First-principles data

r2SCAN-D4//ωB97X-D3(BJ) gives the gas-phase dissociative ionization e⁻ + SeF → Se + F⁺ + 2 e⁻ (remark: not checked against measurements) a thermochemical threshold energy at 0 K of 21.01 eV.
HSE06 hybrid DFT predicts that Sb_B in cubic BP (charge +2) (remark: from a small supercell, whose images affect the defect strongly) has an on-site force constant of Sb (in any direction) of 24.9 eV/Å².
transition-state theory on r2SCAN+rVV10 predicts that dimethylbis(methylcyclopentadienyl)hafnium adsorbed on bare Pt(111) surface (1.07 nm² cell, gas at 10 Pa) (remark: a lower, reacted state exists; its electronic state is in doubt) has a log10 of the equilibrium fractional coverage by the intact molecule, ignoring reactions (250 °C) of 0.0.
RPBE on rescaled PBEsol geometries gives atomic O_ads on the (111) face of Rh (space group Fm-3m, No. 225) (unreconstructed, with the A step (close-packed, with a square microfacet), on the vicinal (557) surface with terraces 13.1 Å wide, one O per 8.0 Å of step) (remark: not checked against measurements) a binding energy to the step (from its best terrace site to its best step site, positive if it gathers at steps) of 0.27 eV, a change in the step energy per length (on moving the O from the terrace to the step) of -33 meV/Å, a log10 of the ratio of its best step site's occupancy to its best terrace site's (dilute Boltzmann estimate at 25 °C) of 4.5, a log10 of the ratio of its best step site's occupancy to its best terrace site's (dilute Boltzmann estimate at 200 °C) of 2.8 and a log10 of the ratio of its best step site's occupancy to its best terrace site's (dilute Boltzmann estimate at 400 °C) of 2.0.
ωB97X-D3(BJ) gives the gas-phase reaction Al(CH3CH(CH3)O)(CH3)2 + HOSiH2OSiH2OH → Al(OSiH2OSiH2OH)(CH3CH(CH3)O)(CH3) + CH4 (second reactant: a molecular model of a pair of neighbouring silanols; surface modeled: silica) (remark: the new group bends back onto the metal, which a surface may not allow) a reaction entropy at 298 K and 1 bar of -96.2 J/(mol K) and a zero-point contribution to the reaction enthalpy of 6.3 kJ/mol.
r2SCAN+rVV10 predicts that HfCl4 on alpha-cristobalite SiO2(101) bearing 4.9 surface F per nm² (coverage 0.61 per nm², intact) has a net Bader charge on the adsorbate of 0.02 e and a vacuum level shift on adsorption of 0.26 eV.
B2GP-PLYP-D3(BJ)//ωB97X-D3(BJ) gives the gas-phase dissociative ionization e⁻ + GeMe3F → GeMe3⁺ + F + 2 e⁻ (remark: not checked against measurements) a thermochemical threshold energy at 0 K of 12.01 eV.
r2SCAN+rVV10//rev-vdW-DF2 gives ligand dissociation (Ti(CH3CH(CH2)CH3)F3* → TiF3* + CH3CH(CH2)CH3*) on the Al termination of γ-TiAl(110) (remark: this method puts whole depositions too far uphill; the energy of spin polarization is rev-vdW-DF2's; the slab's lower magnetic state isn't used) a reaction energy (each species adsorbed separately) of 0.86 eV.
DFT (PBEsol) gives 2D GeSe (monolayer, SnS prototype) (at -2% strain along the zigzag axis with the other axis held, uniform polarization reversal at fixed lattice) (remark: not checked against measurements) a switching barrier of 28.06 meV per 4-atom cell.
rev-vdW-DF2 gives Nb3B2 (space group P4/mbm, No. 127) a volume of 12.6 Å³/atom.
CCSD(T)//ωB97X-D3(BJ) gives the reaction AlH3(OH2)(g) + e⁻ → AlH3(g) + H2O⁺(g) + 2e⁻ (remark: not checked against measurements) a thermochemical threshold energy at 0 K of 13.29 eV.
r2SCAN on HSE06 geometries gives the In_Si–Fe_i center in diamond cubic Si (space group Fd-3m, No. 227) (charge 0, spin 3/2, about C2v symmetry, nucleus: Si with 4 Si at 2.34 to 2.36 Å, 4.57 Å from the atom with the most spin, mean of 4 alike) a net spin on the atom (in its Voronoi cell) of 0.012 electrons.
PBE0-D3(BJ)//ωB97X-D3(BJ) gives the gas-phase dissociative ionization e⁻ + CoCp(OH2) → CoCp⁺ + H2O + 2 e⁻ (remark: not checked against measurements) a thermochemical threshold energy at 0 K of 7.45 eV.
DD-r2SCAN predicts that Co_Ga in hexagonal GaN (in its lowest form at each charge) (remark: not checked against measurements) has a transition level above valence band (0/-1) of 1.73 eV, a pressure coefficient of the transition level's height above the valence band (0/-1) of 13 meV/GPa and a pressure coefficient of the transition level's depth below the conduction band (0/-1) of 25 meV/GPa.
ωB97M-V//ωB97X-D3(BJ) gives a ligand-transfer intermediate in the gas-phase reaction TiBr4 + AlH3 → TiHBr3 + AlH2Br (singlet, with both the old and the new bonds) (remark: not checked against measurements) an enthalpy at 298 K relative to the separated reactants of -73.2 kJ/mol.
transition-state theory on ωB97M-V//r2SCAN+rVV10 gives HfCl4 adsorbed on a full inhibitor layer of butanethiol (bound by BuSH + OH* → C4H9S* + H2O; 2.7 per nm²), less one molecule per cell, on amorphous TiO2 with 4.1 OH/nm² (1.46 nm² cell, gas at 10 Pa) (remark: not checked against measurements; one patch of a glass that a learned potential made; with estimated vibrations) a log10 of the equilibrium fractional coverage by the intact molecule, ignoring reactions (250 °C) of 0.0.
ωB97M-V/SMD//B3LYP-D4 with no outer waters predicts that the aqueous conversion of [Ce(C2O4)2(H2O)4]⁻ (dodecahedral, doublet, ligand bound by 4 carboxyl O) to [Ce(C2O4)2(H2O)2]⁻ (trigonal prismatic, doublet, ligand bound by 4 carboxyl O) (balanced by liquid water; ligand, in any protonation state: oxalate) (remark: not checked against measurements) has a standard Gibbs energy change at 25 °C of 10.1 kJ/mol.
r2SCAN+rVV10 gives the HfN/GaN/HfN stack in short circuit ((0001)-oriented wurtzite film, N-terminated (111) electrodes) (8 cation planes thick, rock-salt HfN strained to fit the film, abrupt single-domain model, planes counted from the interface that the polarization points away from) (remark: not checked against measurements; an electrode reconstructed) a mean cation Bader charge in cation plane 7 of 1.62 e and a mean cation Bader charge in cation plane 8 of 1.63 e.
ωB97M-V//r2SCAN+rVV10 predicts that the reaction Zr* + 4 F* + CH4(g) → Zr vacancy + ZrF3(CH3)(g) + HF(g) at a top Zr atom (originally bonded to 6 F) on ZrF4(-111) in the β phase (1.80 nm² cell) (remark: r2SCAN+rVV10 missed its lab check on which materials etch) has an overall reaction energy per atom removed of 5.07 eV.
scalar-relativistic CCSD(T) gives a pair of neutral V and Cd atoms in vacuum (lowest electronic state found, classical scattering by the repulsive part of the potential, by centre-of-mass energy) (remark: not checked against measurements) a momentum-transfer cross section (at 100 eV) of 4.31 Å², a momentum-transfer cross section (at 300 eV) of 2.59 Å², a momentum-transfer cross section (at 1000 eV) of 1.40 Å² and a momentum-transfer cross section (at 3000 eV) of 0.731 Å².
r2SCAN + one-dimensional multiphonon theory with HSE06 coupling predicts that Re_Ga in InGaZnO4 (space group P2/m, No. 10) (with its cations ordered, net spin 1 μB at charge +3 and 2 μB at charge +2) (remark: other routes probably dominate; the repulsion is overstated; such values missed their lab check badly, and real capture can be far faster) has a direct multiphonon capture cross-section at 300 K (hole capture at charge +2) of 2.7e-23 cm².
r2SCAN meta-GGA predicts that interstitial hydrogen at the coincidence boundary between RuAl(110) and the Ti-terminated TiN(111) surface (one solute atom per 1.64 nm², matched at 13:21 surface cells, rotated by 11.3°, TiN strained by 1.7% and -1.2%) (remark: this method missed its lab check; an idealized interface, with no sites tried inside the TiN; the conductor would break within itself first) has a Rice-Wang change in the work of separation per solute atom (negative if embrittling) (solute on the RuAl fracture surface) of -0.48 eV and a change in the work of separation per area (solute on the RuAl fracture surface) of -0.05 J/m².
r2SCAN on r2SCAN+rVV10 geometries gives a free-standing (001) film of 6 cation layers cut from polar orthorhombic (Pca21) ZrO2 (polar axis c, with 2 × (O replaced by NH) on each face per 27 Å² cell, faces named by its polarization as cut) (remark: not checked against measurements) an energy of the crystal that it was cut from relative to the bulk monoclinic (P21/c) phase of 50.0 meV per cation.
CCSD(T)//ωB97X-D3(BJ) gives the gas-phase ion-pair formation e⁻ + YI → Y⁺ + I⁻ + e⁻ (remark: not checked against measurements; a ground state's spin is unsure) a thermochemical threshold energy at 0 K of 6.85 eV.
HSE06-D3(BJ)//r2SCAN+rVV10 predicts that tetrakis(dimethylamido)hafnium adsorbed on a full inhibitor layer of trimethoxy(propyl)silane (bound by Si(nPr)(OMe)3 + H* → SiC5H13O2* + CH4O; 2.0 per nm²) on amorphous WO3 surface bearing 4.1 OH groups per square nanometer, a model of the native oxide on W metal (1.46 nm² cell) (remark: not checked against measurements; its electronic state is in doubt; may be too low, as electrons probably enter the slab's coarsely sampled conduction band; one patch of a glass that a learned potential made; the adsorbed precursor has a lower state, perhaps behind a barrier) has a molecular adsorption energy (negative if bound) of -0.62 eV.
RPBE//rev-vdW-DF2 gives MoOCl4 on the (110) surface of molybdenum (remark: the same calculation in rev-vdW-DF2 missed its lab check on binding energies; some starts fell apart, so it may be short-lived) a harmonic free energy of adsorption at 10 Pa (200 °C) of -2.53 eV, a harmonic free energy of adsorption at 10 Pa (300 °C) of -2.26 eV and a harmonic free energy of adsorption at 10 Pa (400 °C) of -1.99 eV.
HSE06 (relaxed in HSE06) predicts that the Cl_O defect in a-In-Ga-Zn-O with a cation ratio of In:Ga:Zn = 10:1:1 (at an O site originally bonded to Ga at 1.84 Å, In at 2.04 Å, In at 2.14 Å, Fermi level at the conduction band minimum, against ½Cl2 and ½O2) (remark: a learned potential made the glass; not checked against measurements; one site in one model; includes a lasting rearrangement of the glass) has a formation energy (charge +1) of 1.41 eV.
DFT (PBEsol) predicts that rutile-structured TiO2 with 1 nitrogen substituted for oxygen and 1 interstitially incorporated hydrogen per 8 formula units (lowest arrangement found, stress-free, space group Cm, the ideal rutile cell's axes a ≤ b) (remark: not checked against measurements; the cell is polar, so this may be a frozen ferroelectric's response; its symmetry isn't settled; undoped rutile TiO2 comes out much too soft; includes local shifts around the defects) has an ionic polarization from formal charges of 17.3 μC/cm².
r2SCAN-D4/SMD//B3LYP-D4 predicts that the aqueous reaction Si(CH3)(OSiH3)3 + H2O2 → Si(OCH3)(OSiH3)3 + H2O (undissociated molecules at 1 mol/L in pure water, no explicit solvent) (remark: checked against only a few measurements) has a Gibbs energy of reaction at 25 °C of -318.9 kJ/mol.
rev-vdW-DF2 with spin-orbit coupling predicts that parallel-stacked bilayer InSe in the AbbA BccB configuration (under a vertical pressure of 1 GPa, sites lettered from the bottom, anions in capitals) (remark: not checked against measurements) has a calculated band gap of 0.87 eV.
ωB97M-V//ωB97X-D3(BJ) gives gaseous MoBr4 (name: molybdenum tetrabromide) a Mo 4d share of the extra electron's orbital in the relaxed anion of 62 %, a Br 4p share of the extra electron's orbital in the relaxed anion of 34 % and a root-mean-square radius of the extra electron's orbital in the relaxed anion of 1.9 Å.
HSE06 (relaxed in HSE06) predicts that the molecular O2 interstitial defect in amorphous GaZnO (Ga/Zn = 2/1) (at a site beside a void where it rests at charge 0 as a triplet O2 molecule, with O bonded to Zn at 2.34 Å, Zn at 2.48 Å, and O bonded to Zn at 2.37 Å) (remark: a learned potential made the glass; not checked against measurements, and a related check on crystals missed; one site in one model; includes a lasting rearrangement of the glass) has a transition level below conduction band (0/-2) of 1.18 eV, a transition level below conduction band (0/-1) of 1.58 eV and a transition level below conduction band (-1/-2) of 0.79 eV.